Computed values

clean Cu(111) surface versus an a-SiO$_{2}$ surface with 4.1 OH groups per nm², initial uptake of tetrakis(ethylmethylamido)hafnium after the inhibitor (dimethylamino)trimethylsilane (100 Pa; a full layer wherever it stays), precursor gas at 10 Pa
functional: transition-state theory on optB88-vdW//r²SCAN+rVV10 (no better than guessing on published processes)
remark: r2SCAN+rVV10 missed its lab check on sticking probabilities; first steps on ideal surfaces, not a film's selectivity; one patch of a glass that a learned potential made; the slab has a lower form; this approach missed its lab check on selectivity; uptake on Cu(111) may be too high; uptake on SiO2 may be too high
log10(R_Cu(111)/R_SiO$_{2}$) for uptake at 150 °C: 22.5
log10(R_Cu(111)/R_SiO$_{2}$) for uptake at 250 °C: 20.4